First-principles data

| formula | space group | functional | remark | energy of mixing from ZrS and ZrSe in the P4/nmm structure [meV/atom] |
|---|---|---|---|---|
| Zr2SeS | Imma | r²SCAN | doubtful | 24.61 |
| ordered ZrSe0.75S0.25 | I4mm | optB88-vdW | doubtful: it includes the strain energy of another functional's geometry | 14.14 |